With RPBE//rev-vdW-DF2, we obtain for the reaction Ir(C2H4)2(acac)* → Ir(C2H4)2* + acac* on Ir(211) precovered with 1.6 acac per nm² (1.82 nm² cell, acac: acetylacetonate) (remark: the layer has a lower arrangement that the search missed; the layer rearranges into a higher form than its reference, and a lower one may exist; the search may have missed a lower arrangement of the layer; DFT didn't follow the whole path) a TS energy vs. gas-phase reactant of 1.03 eV and an ETS(covered) − ETS(clean), both relative to the gas phase of 1.74 eV.